DFT results

| formula | case | functional | remark | minimum energy thermochemically required for the reaction at 0 K [eV] |
|---|---|---|---|---|
| the gas-phase dissociative ionization e⁻ + SiH3(NiPr2) → SiH2(NiPr2) + H⁺ + 2 e⁻ | - | ωB97M-V//ωB97X-D3(BJ) | not checked against measurements | 17.25 |
| gas-phase dissociative electron attachment e⁻ + W(vinyl)Cl5 → WCl5 + C2H3⁻ | - | r²SCAN-D4//ωB97X-D3(BJ) | not checked against measurements | 1.01 |
| gas-phase dissociative ionization e⁻ + InH3(NHMe2) → InH2(NHMe2) + H⁺ + 2 e⁻ | - | B2GP-PLYP-D3(BJ)//ωB97X-D3(BJ) | not checked against measurements | 16.68 |
| gas-phase DEA pathway of As(OH)₂ with As(OH)⁻ as the ionic fragment and OH as the neutral fragment | - | PBE0-D3(BJ)//ωB97X-D3(BJ) | not checked against measurements | 2.71 |
| gas-phase dissociative ionization e⁻ + TeCl(OEt) → TeCl + OEt⁺ (rearranged) + 2 e⁻ | - | CCSD(T)//ωB97X-D3(BJ) | not checked against measurements | 8.64 |
| the gas-phase ion-pair formation e⁻ + ClCN → CCl⁻ + N⁺ + e⁻ | parent molecule: cyanogen chloride | PBE0-D3(BJ)//ωB97X-D3(BJ) | not checked against measurements | 21.31 |
| gas-phase dissociative electron attachment e⁻ + CH2CHO → CH2=C=O⁻ + H | parent molecule: vinoxy radical | r²SCAN-D4//ωB97X-D3(BJ) | not checked against measurements | 1.77 |
| gas-phase dissociative ionization e⁻ + Si(NHSiMe3) → Si + NHSiMe3⁺ (rearranged) + 2 e⁻ | - | r²SCAN-D4//ωB97X-D3(BJ) | not checked against measurements | 10.26 |
| e + RhO(OH)₂ → O + Rh(OH)₂+ + 2e (dissociative ionization, gas phase) | - | ωB97M-V//ωB97X-D3(BJ) | not checked against measurements; unsure, as CCSD(T) disagrees; a ground state's spin is unsure | 12.65 |
| H⁺ fragment ion production via e⁻ + SiH₂F₂ → SiHF₂ + H⁺ + 2e⁻ in the gas phase | - | PBE0-D3(BJ)//ωB97X-D3(BJ) | not checked against measurements | 17.50 |
| gas-phase DEA reaction GeBrI₃ + e⁻ → GeI₃ + Br⁻ | - | PBE0-D3(BJ)//ωB97X-D3(BJ) | not checked against measurements | -0.37 |
| the gas-phase dissociative ionization e⁻ + TeO2(OH) → TeO(OH) + O⁺ + 2 e⁻ | - | ωB97M-V//ωB97X-D3(BJ) | not checked against measurements | 16.29 |
| gas-phase dissociative electron attachment e⁻ + Ru(CO)(CNMe) → Ru(CO)⁻ + CNMe | CNMe: methyl isocyanide | ωB97M-V//ωB97X-D3(BJ) | not checked against measurements; a ground state's spin is unsure | 0.59 |
| gas-phase dissociative electron attachment e⁻ + Rh(MeCp)(cod) → Rh(cod) + MeCp⁻ | cod: 1,5-cyclooctadiene | ωB97M-V//ωB97X-D3(BJ) | not checked against measurements | 2.31 |
| gas-phase ion-pair formation e⁻ + MgMe(NH2) → MgMe⁺ + NH2⁻ + e⁻ | - | r²SCAN-D4//ωB97X-D3(BJ) | not checked against measurements | 9.56 |
| the gas-phase dissociative ionization e⁻ + SiHCl2I → SiCl2I + H⁺ + 2 e⁻ | - | r²SCAN-D4//ωB97X-D3(BJ) | not checked against measurements | 17.15 |
| e + GaH₃(AsH₃) → H + GaH₂(AsH₃)+ + 2e (dissociative ionization, gas phase) | - | B2GP-PLYP-D3(BJ)//ωB97X-D3(BJ) | not checked against measurements | 9.26 |
| e + SiF(NH₂) → F + Si(NH₂)+ + 2e (dissociative ionization, gas phase) | - | B2GP-PLYP-D3(BJ)//ωB97X-D3(BJ) | not checked against measurements | 13.06 |
| the gas-phase ion-pair formation e⁻ + NEt2 → CH3CHNCH2CH3⁺ + H⁻ + e⁻ | parent molecule: diethylaminyl radical | CCSD(T)//ωB97X-D3(BJ) | not checked against measurements | 9.15 |
| F⁺ fragment ion production via e⁻ + CF₃OCH₃ → CH₃OCF₂ + F⁺ + 2e⁻ in the gas phase | parent molecule: methyl trifluoromethyl ether | CCSD(T)//ωB97X-D3(BJ) | - | 22.80 |
| gas-phase ion-pair formation e⁻ + SnMeBr → SnMe⁺ + Br⁻ + e⁻ | - | ωB97M-V//ωB97X-D3(BJ) | not checked against measurements | 6.86 |
| gas-phase dissociative ionization e⁻ + Ru(cod)(CO)2 → Ru(CO)2⁺ + cod + 2 e⁻ | cod: 1,5-cyclooctadiene | ωB97M-V//ωB97X-D3(BJ) | not checked against measurements; far from the other functionals | 9.86 |
| gas-phase dissociative ionization e⁻ + GaMe(OEt) → GaMe⁺ + OEt + 2 e⁻ | - | B2GP-PLYP-D3(BJ)//ωB97X-D3(BJ) | not checked against measurements; a structure keeps a stray imaginary mode | 10.13 |
| gas-phase ion-pair dissociation e⁻ + CF₃CF₂CHF₂ → CF₃CF₂CHF⁺ + F⁻ + e⁻ | parent molecule: 1,1,1,2,2,3,3-heptafluoropropane | ωB97M-V//ωB97X-D3(BJ) | not checked against measurements | 11.13 |